DFT results

Within GW (G0W0@HSE06), Br$_{4}$ClILa$_{2}$ [Amm2] is found to have a calculated band gap of 4.4 eV. Within HSEsol, TaMo$_{5}$ intermetallic [Cmmm] (external pressure of 15 GPa) is found to have a calculated band gap of 0.0 eV. Within PBEsol+SOC, Sr2Li2CoO2S2 [I4/mmm] is found to have a calculated band gap of 0.0 eV. BeCd$_{3}$S$_{4}$ (beryllium cadmium sulfide) [P-43m] (lattice parameters set to BeZn$_{3}$S$_{4}$ values) was studied in HISS, where its calculated band gap equals 3.8 eV. Within PBEsol, BaZnSi3 [I-4m2] is found to have a calculated band gap of 0.0 eV. Within DD-RSH-CAM, Mg$_{4}$ZnCdO$_{6}$ (magnesium zinc cadmium oxide) [C2/m] is found to have a calculated band gap of 5.6 eV. Within HSEsol, Ge$_{3}$MoSiW [Cm] (uniaxial strain ∥ [100]: +1%, transverse dimensions constant) is found to have a calculated band gap of 0.0 eV. Within r²SCAN, VTl2F4 [I4/mmm] (+1.6% biaxial strain in the (001) plane) (remark: doubtful: the gap is so narrow that the bands may be crossed or inverted) is found to have a calculated band gap of 0.1 eV. Within DD-r2SCANH, InGa$_{2}$AlP$_{4}$ (indium gallium aluminum phosphide) [P-42m] (+0.5% equibiaxial strain in (001)) is found to have a calculated band gap of 2.2 eV. Hg₅SSeTe₃ [R3m, no. 160] (-1% uniaxial strain along [0001]) was studied in SOGGA, where its calculated band gap equals 0.0 eV. ordered Zn$_{0.25}$Cd$_{0.75}$Te [Pmm2] was studied in PBEsol, where its calculated band gap equals 0.7 eV. As measured, ZnS (P63mc) has a band gap of 3.91 eV (2H, 2 K, gap at Gamma). wurtzite zinc sulphide [P6$_{3}$mc] was studied in HSE06, where its calculated band gap equals 3.4 eV. Within evGW@r2SCAN, half-Heusler TiPtGe [F-43m] (+0.75% uniaxial strain along [110]) is found to have a calculated band gap of 1.4 eV. Within RS-DDH, BrIIn$_{2}$Te$_{2}$ [Cm] is found to have a calculated band gap of 2.4 eV. Within HSE06, Cd6SeS3Te2 [C2] is found to have a calculated band gap of 1.4 eV. Hf$_{4}$CuZnN$_{2}$ (hafnium copper zinc nitride) [P-6m2] was studied in HSE06, where its calculated band gap equals 0.0 eV. Within LDA, CuAg intermetallic [P-6m2] (lattice parameters set to PtAg values) is found to have a calculated band gap of 0.0 eV. Within r²SCAN, F$_{2}$GaO$_{6}$ScSe$_{2}$ [Pm] (lattice parameters set to LuScSe$_{2}$O$_{6}$F$_{2}$ values) is found to have a calculated band gap of 2.8 eV. cubic calcium metasilicate perovskite [Pm-3m] (under uniaxial strain of +1% in the [001] direction) was studied in WC, where its calculated band gap equals 3.9 eV. Within HSE06, Sr2AuBiO6 [C2/m] (+1.6% biaxial strain in the (010) plane) is found to have a calculated band gap of 2.9 eV. As measured, unstrained BN (hexagonal, P63/mmc) has a band gap of 6.4 eV (approximate). hexagonal boron nitride (under uniaxial strain of +0.5% in the [11-20] direction) was studied in EV93, where its calculated band gap equals 4.5 eV. AgCd$_{2}$InS$_{4}$ (silver cadmium indium sulfide) [I-42m] (external pressure of 6 GPa) was studied in evGW0@PBEsol, where its calculated band gap equals 1.7 eV. Within PBEsol, C$_{2}$GaNb$_{4}$P [P-6m2] is found to have a calculated band gap of 0.0 eV. Within DD-r2SCANH, CuGaC4P4 [P-43m] is found to have a calculated band gap of 5.1 eV.